Calculated properties

BiAsO3 (space group P21/c, no. 14) | r2SCAN | electron effective mass m* 0.88 m_e
K4Np3PuS8 (space group R-3m) | r2SCAN+rVV10 | electron effective mass m* 6.00 m_e